Compound & Space group & Case & Theory & Calculated smallest valence-to-conduction band gap at the same k-point [eV] \\
\hline
KNbO3 & P4mm & +2% uniaxial strain along [100] & GW (G0W0 from PBE) & 3.430 \\